Simulation summary

the OH adlayer on the Si-terminated C49-TiSi2(021) surface (a < c < b) (1.36 nm² cell) was studied in rev-vdW-DF2, where its work function of the adsorbate-covered surface at 0.7 per nm² equals 4.74 eV, its average net Bader charge on each adsorbate at 0.7 nm^-2 equals -0.80 e, its work function of the adsorbate-covered surface at 2.2 per nm² equals 4.33 eV, its average net Bader charge on each adsorbate at 2.2 nm^-2 equals -0.80 e, its work function of the adsorbate-covered surface at 3.7 per nm² equals 3.83 eV and its average net Bader charge on each adsorbate at 3.7 nm^-2 equals -0.80 e.